Computed values

We ran r2SCAN on the 96 O atoms in amorphous InGaZnO4 of low density (5.53 g/cm³) (defect-free, quenched sample 4) (remark: not checked against measurements; a learned potential made the glass) and found that its mean initial-state O 1s BE shift of the 5 atoms with 3 In nearest neighbors (vs. the overall O mean) is -0.49 eV, its initial-state O 1s BE shift vs. the overall O mean, averaged over the 3 atoms with 3 In and 1 Zn nearest neighbors is 0.09 eV, its initial-state O 1s BE shift vs. the overall O mean, averaged over the 10 atoms with 1 In and 2 Ga nearest neighbors is 0.36 eV, its mean initial-state O 1s BE shift from the all-site mean for the 15 sites with 1 In, 1 Ga and 1 Zn nearest neighbours is -0.23 eV and its mean initial-state O 1s BE shift from the all-site mean for the 9 sites with 1 In, 1 Ga and 2 Zn nearest neighbours is 0.07 eV. We ran PBEsol on HSE06 geometries on the model's 3 O atoms bonded to two Si in the amorphous Al2O3 in a stack of amorphous Al2O3 on amorphous Si3N4 (remark: atoms' shifts narrowly missed their lab check; one small model of the interface) and found that its ⟨ΔE_B⟩ of O 1s (initial state, zero at the mean line inside the amorphous Al2O3) is 0.30 eV, its lowest value of the initial-state O 1s core-level shift (CLS) with the mean line inside the a-Al2O3 layer taken as zero is 0.13 eV and its highest initial-state O 1s CLS from the average line in the interior of the amorphous Al2O3 is 0.58 eV. We ran r2SCAN on the 102 O atoms in non-crystalline In–Ga–Zn oxide with [In]:[Ga]:[Zn] = 1:4:1 (non-defective cell, melt-quench realization 2) (remark: not checked against measurements; a learned potential made the glass) and found that its initial-state O 1s BE shift vs. the overall O mean, averaged over the 19 atoms with 2 Ga and 1 Zn nearest neighbors is -0.14 eV, its initial-state O 1s BE shift vs. the overall O mean, averaged over the 4 atoms with 2 Ga and 2 Zn nearest neighbors is 0.30 eV, its mean initial-state O 1s BE shift of the 21 atoms with 3 Ga nearest neighbors (vs. the overall O mean) is 0.10 eV, its initial-state O 1s BE shift vs. the overall O mean, averaged over the 3 atoms with 3 Ga and 1 Zn nearest neighbors is 0.79 eV, its mean initial-state O 1s BE shift of the 4 atoms with 4 Ga nearest neighbors (vs. the overall O mean) is 0.07 eV and its initial-state O 1s BE shift vs. the overall O mean, averaged over the 7 atoms with 2 In and 1 Ga nearest neighbors is -0.45 eV. We ran PBEsol on HSE06 geometries on the model's 2 O atoms bonded to two Hf and one Si in the amorphous Hf0.5Zr0.5O2 in a stack of Hf0.5Zr0.5O2/SiO2/Si(001) (remark: atoms' shifts narrowly missed their lab check; one small model of the interface; includes this model's interface dipole) and found that its mean O 1s core-electron binding energy (CEBE) shift in the initial-state picture, relative to the mean CEBE inside the amorphous SiO2 atop the channel is 0.01 eV, its lowest initial-state O 1s binding energy relative to its average within the amorphous SiO2 film on the top face of the channel is -0.25 eV and its max. initial-state O 1s BE shift vs. the mean line inside a-SiO2 on the channel's top face is 0.27 eV. When the 10 non-hydroxyl O atoms (those within 4 Å of the defect) at interstitial H (charge +1; as a hydroxyl; nearest metals Zn at 2.2 Å, Zn at 2.4 Å, Zn at 2.5 Å, In at 2.6 Å and In at 2.7 Å) in In-Zn-O in the amorphous phase (In:Zn at. ratio 1:1) is calculated with r2SCAN (remark: not checked against measurements; a learned potential made the glass; includes a lasting rearrangement of the glass; without the cell's charged background, about 0.2 eV higher per unit of positive charge), the mean O 1s binding energy shift in the initial-state approximation, relative to the same atoms without the defect is 0.07 eV. We ran r2SCAN on the 13 O atoms (those within 4 Å of the defect) at interstitial H (charge -1; as H on metal; nearest metals Zn at 1.7 Å, Zn at 1.7 Å, Ga at 2.8 Å, Ga at 3.0 Å and Ga at 3.4 Å) in non-crystalline In–Ga–Zn oxide with [In]:[Ga]:[Zn] = 1:3:2 (remark: not checked against measurements; a learned potential made the glass; usually not the lowest form at this charge; without the cell's charged background, about 0.2 eV higher per unit of positive charge) and found that its mean O 1s binding energy shift in the initial-state approximation, relative to the same atoms without the defect is -0.04 eV. When the model's 18 O atoms bonded to four Hf in the amorphous HfO2 in a stack of a-HfO2 on a-SiO2 is calculated with PBEsol on HSE06 geometries (remark: atoms' shifts narrowly missed their lab check; one small model of the interface), the ⟨ΔE_B⟩ of O 1s (initial state, zero at the mean line inside the amorphous HfO2) is 0.22 eV, the lowest value of the initial-state O 1s core-level shift (CLS) with the mean line inside the a-HfO2 layer taken as zero is -0.26 eV and the highest initial-state O 1s CLS from the average line in the interior of the amorphous HfO2 is 0.59 eV. When the 105 O atoms in non-crystalline In–Ga–Zn oxide with [In]:[Ga]:[Zn] = 10:1:1 (non-defective cell, melt-quench realization 4) is calculated with r2SCAN (remark: not checked against measurements; a learned potential made the glass), the initial-state O 1s BE shift vs. the overall O mean, averaged over the 13 atoms with 2 In and 1 Ga nearest neighbors is -0.02 eV, the mean initial-state O 1s BE shift from the all-site mean for the 3 sites with 2 In, 1 Ga and 1 Zn nearest neighbours is 0.23 eV, the initial-state O 1s BE shift vs. the overall O mean, averaged over the 3 atoms with 2 In and 1 Zn nearest neighbors is -0.40 eV, the mean initial-state O 1s BE shift of the 21 atoms with 3 In nearest neighbors (vs. the overall O mean) is -0.24 eV, the initial-state O 1s BE shift vs. the overall O mean, averaged over the 5 atoms with 3 In and 1 Ga nearest neighbors is 0.11 eV and the initial-state O 1s BE shift vs. the overall O mean, averaged over the 16 atoms with 3 In and 1 Zn nearest neighbors is 0.18 eV.